Computed values

r2SCAN meta-GGA run on TaN (P-62m, #189), bound I–vacancy pair, with the vacancy on the Ta site,, energetically most favorable Ta site (remark: not checked against measurements; the small cell strains the interstitial, raising its energy; includes the vacancy's move to another kind of site) finished: base-10 logarithm of the number of vacancies per host atom needed to bind half of the iodine atoms at 100 °C = -104.1, base-10 logarithm of the number of vacancies per host atom needed to bind half of the iodine atoms at 400 °C = -57.9, base-10 logarithm of the number of vacancies per host atom needed to bind half of the iodine atoms at 800 °C = -36.5